Simulation summary

* Ni2AuGa [Cmmm, orthorhombic]: HSE06 bulk modulus 173 GPa
* Ag2MnInO4 [C2/m, monoclinic]: LDA (remark: doubtful: it includes the strain energy of another functional's geometry) formation energy -1.25 eV per atom
* VTiCN [P4/nmm]: r2SCAN formation energy -1.26 eV per atom
* K2MgH3F [Immm], at 4.5 GPa: r²SCAN+D4 static dielectric constant 5.9
* BaSr2ZrAl2O9 [P-3m1], -1% biaxial strain in the (0001) plane: HSE12+SOC volume 12.0 Å³ per atom
* Mg3HgS2Te2 [P3m1, trigonal]: LAK hole mass (harmonic mean over directions) 0.296 m_e
* TiVSi [P4/nmm, tetragonal], uniaxially strained by +1% along [100]: r2SCAN volume 14.4 Å³ per atom
* Sr3Ga3Ge2SbO14 [P321, trigonal]: MACE-MPA-0 (machine-learned potential) volume 14.1 Å³ per atom
* ScZnGaO4 [Imma]: PBEsol static dielectric constant 14.3
* NiCrF6 [R-3, rhombohedral]: vdW-DF-C09 (remark: not the ground state; doubtful: it includes the strain energy of another functional's geometry) formation energy -2.24 eV per atom
* CaMgZn2Al [I-4m2, tetragonal], (001) in-plane biaxial strain of -1.5%: r2SCAN lattice constant a 4.219 Å, lattice constant c 11.38 Å, density 3.642 g/cm³, mean distance to the nearest neighbour 2.689 Å, shortest distance from Zn to its first shell of neighbours 2.451 Å, longest distance from Zn to its first shell of neighbours 2.659 Å
* Bi2InO4F [C2/m, monoclinic]: r2SCAN static dielectric constant 37.0